DFT-LDA run on LiNi₃Cu₃Sn [Amm2, no. 38] finished: electronic density of states near the Fermi level (within about 0.2 eV) = 0.492 states/eV per atom
GGA-PBE run on TiCoSi [P-62m] finished: electronic density of states near the Fermi level (within about 0.2 eV) = 0.757 states/eV per atom
vdW-DF-cx run on BiSb₃SeTe₅ [Imm2, no. 44], biaxially strained by +1.5% in the (001) plane finished: electronic density of states near the Fermi level (within about 0.2 eV) = 0.562 states/eV per atom
GGA-PBEsol run on MoTaW₂ [Cmm2, no. 35], using the TiTaW₂ cell parameters finished: electronic density of states near the Fermi level (within about 0.2 eV) = 0.393 states/eV per atom, mean Fermi speed = 7.271 10⁵ m/s, direction-averaged Drude plasma frequency = 6.772 eV, ⟨ρλ⟩ (orientational average) = 9.579 10⁻¹⁶ Ω m²